{"formula": "Sc-doped wurtzite GaN with Sc on 41.7% of cation sites", "case": "film orientation (0001), +1% biaxial strain, single quasi-random Ga28Sc20N48 supercell, mono-domain", "xc": "r2SCAN+rVV10", "remark": "not checked against measurements", "elastic stiffness constant C11 [GPa]": 268, "elastic stiffness constant C12 [GPa]": 139, "elastic stiffness constant C13 [GPa]": 126, "elastic stiffness constant C33 [GPa]": 175, "elastic stiffness constant C44 [GPa]": 83}
{"formula": "aqueous cleavage of the Si-Si bond of SiH-Si under the dimer of a nine-atom cage cut from Si(100) and capped with H (a cluster model of silicon) by water", "case": "direct mechanism in pure water, no adduct, 3 extra explicit H2O", "xc": "r2SCAN-D4/SMD//B3LYP-D4", "remark": "this method missed its lab check", "ΔG(separated reactants → reactant complex) at 25 °C [kJ mol⁻¹]": 22.6, "Gibbs energy of the first transition state relative to the separated reactants (Si-O forms, Si-Si breaks and 2 H transfers, 25 °C) [kJ/mol]": 124.1, "ΔG of the intermediate vs. separated reactants (bond broken, new group bound to the center, 25 °C) [kJ mol⁻¹]": 100.3, "relative Gibbs energy of TS2 (2 H transfers, 25 °C, separated reactants = 0) [kJ mol⁻¹]": 90.2, "ΔGPC relative to isolated reactants (T = 25 °C) [kJ mol⁻¹]": -29.4}
{"formula": "a shorted capacitor of wurtzite Al0.67Sc0.33N (0001) between Ti-ended TiN(111) electrodes", "case": "8 cation planes thick, ordered alloy with zigzag chains of the rarer cation, at -1% biaxial strain, rock-salt TiN strained to fit the film, abrupt single-domain model", "xc": "TASK on r2SCAN+rVV10 geometries", "remark": "not checked against measurements; the electrode is strained by up to 6.5%", "internal electric field along the film normal (positive along the polarization) [MV/cm]": 6.8}
{"formula": "OH-terminated disordered RuO2 layer on Ru(0001) at 3.8 OH/nm², modelling native ruthenium oxide", "case": "reaction O-H* + Ru(EtCp)2 → O-Ru(EtCp)* + EtCpH (Ru(EtCp)2 = bis(ethylcyclopentadienyl)ruthenium) at a full inhibitor layer of (dimethylamino)trimethylsilane (bound by SiMe3(NMe2) + H* → SiC3H9* + C2H7N; 2.5 per nm²), lateral cell area 1.57 nm², under 10 Pa of gas", "xc": "transition-state theory on rev-vdW-DF2//r2SCAN+rVV10", "remark": "not checked against measurements; a lower path may exist; a surface atom is drawn up, over an unknown barrier; an unconfirmed saddle; its electronic state is in doubt; one patch of a glass that a learned potential made; with estimated vibrations", "Arrhenius Ea of the reaction from the adsorbed state at 250 °C [eV]": 3.34, "log10 of the surface reaction rate constant relative to the adsorbed state, k in s⁻¹, T = 250 °C": -19.5, "log10 of the back-reaction rate constant in s⁻¹ at 250 °C": 5.9, "base-10 logarithm of the reactive sticking coefficient, 250 °C": -32.8}
{"formula": "zincblende GaSb", "case": "Cr-for-Ga substitution", "xc": "DD-RSH-CAM", "nearest-neighbour Cr–Sb distance, charge state 0 [angstrom]": 2.66, "off-center displacement of Cr (charge state 0) [angstrom]": 0.00, "nearest-neighbour Cr–Sb distance, charge state -1 [angstrom]": 2.66, "off-center displacement of Cr (charge state -1) [angstrom]": 0.03, "nearest-neighbour Cr–Sb distance, charge state -2 [angstrom]": 2.63, "off-center displacement of Cr (charge state -2) [angstrom]": 0.12}
{"formula": "amorphous SiO2 with 4.1×10¹⁴ OH/cm²", "case": "reaction O-H* + Mo(PhEt)2 → O-Mo(PhEt)(PhEt·H)* (Mo(PhEt)2 = bis(ethylbenzene)molybdenum) at a full inhibitor layer of butylphosphonic acid (bound by BuPO3H2 + OH* → PC4H10O3* + H2O; 3.4 per nm²), less one molecule per cell,, lateral cell area 1.45 nm², under 10 Pa of gas", "xc": "transition-state theory on optB88-vdW//r2SCAN+rVV10", "remark": "not checked against measurements; a spectator ligand has slipped on or left its metal; an unconfirmed saddle; one patch of a glass that a learned potential made; the slab has a lower form; with estimated vibrations", "log10(r_net / s⁻¹) per site at 150 °C, competing reactions neglected": -21.7, "log10(r_net / s⁻¹) per site at 250 °C, competing reactions neglected": -17.6, "log10(r_net / s⁻¹) per site at 350 °C, competing reactions neglected": -15.1}
{"formula": "amorphous ternary oxide containing indium and gallium in a mole ratio of 1 to 1", "case": "O atom (neighbours In at 2.02 Å (which has 4 O), In at 2.06 Å (5 O), In at 2.16 Å (6 O)), non-defective cell, melt-quench realization 1", "xc": "r2SCAN ΔSCF", "remark": "not checked against measurements; a learned potential made the glass", "ΔBE(O 1s) relative to the O mean in the defect-free film [eV]": -0.37}
{"formula": "Si-I", "case": "defect pair of As on a lattice site and C on a lattice site, net spin moment: 0 μB for charge +1, 1 μB for charge 0", "xc": "DD-r2SCAN", "remark": "the pair isn't bound at some charges; such values missed their lab check", "Franck–Condon energy EFC in final charge state +1, from the ground-state geometry of initial charge state 0 [eV]": 0.59, "Huang–Rhys S of the final charge state +1 after a vertical transition at the geometry of charge state 0": 18, "effective mode energy in charge state +1, one-dimensional +1/0 configuration coordinate [meV]": 34, "effective mode energy in charge state 0, one-dimensional +1/0 configuration coordinate [meV]": 21}
{"formula": "gaseous Ir(dmae)⁻", "case": "quartet, anion of: (2-dimethylaminoethoxo)iridium", "xc": "ωB97X-D3(BJ)", "remark": "a ground state's spin is unsure", "Hirshfeld charge on Ir [e]": -0.51, "Hirshfeld charge on the 2-dimethylaminoethoxo ligand [e]": -0.49, "Ir Hirshfeld spin population": 2.70, "Hirshfeld spin population on the 2-dimethylaminoethoxo ligand": 0.30}
{"formula": "(0001) surface of ruthenium with every fcc hollow occupied by one hydrogen atom", "case": "O atom (in C3H2CoNO4; bonded to N, and to 2 Ru of the surface) of reacted Co(CO)3(NO) (turned into C3HCoNO4 (with H from the slab, on H and Ru)), θ = 0.99 nm⁻²", "xc": "r2SCAN ΔSCF on r2SCAN+rVV10 geometries", "remark": "its lab check passed, but had no case like this; other products may be lower", "Fermi-referenced O 1s XPS binding energy calibrated to a single measured peak [eV]": 531.11}
{"formula": "lanthanum nickel carbide (LaNiC2)", "sg": "Amm2", "case": "relaxed using the r2SCAN functional, a the shortest axis and c the longest", "xc": "LAK + Boltzmann transport with a constant mean free path", "remark": "the same calculation in r2SCAN missed its lab check; so anisotropic that a polycrystal's value can lie far from the mean", "apparent Hall density at T = 295 K based on the magnitude of the average RH [×10²² cm⁻³]": 7.19, "Hall mobility μH at 295 K per nanometer of mean free path [cm² V⁻¹ s⁻¹]": 0.503}
{"formula": "amorphous 1:1:2 indium-gallium-zinc oxide", "case": "Zn atom (bonded to 4 O; to 5 O without the defect; 3.99 Å from the defect) at an O vacancy holding two H (charge 0; as two H on metals; the missing O was bonded to 2 In and 2 Zn; nearest metals Zn at 2.1 Å, Zn at 2.2 Å, In at 2.2 Å, In at 2.5 Å and Zn at 3.5 Å)", "xc": "LAK on r2SCAN geometries", "remark": "such values missed their lab check; a learned potential made the glass", "C_Q(⁶⁷Zn) [MHz]": -18.7}